DFT results

## MoAg3Cl7 [#8]
r2SCAN+U+rVV10 results
nearest neighbours (Mo–Cl): 2.34 Å
nearest neighbours (Ag–Cl): 2.48 Å

## La4SbNSe2 [Cmcm]
r2SCAN+rVV10 results
nearest neighbours (La–N): 2.29 Å
nearest neighbours (La–Se): 3.01 Å
nearest neighbours (La–Sb): 3.34 Å